Computed values

potassium silver uranium sulfide K3AgU2S6 in C2/m by HSE06 -> calculated band gap E_g 2.21 eV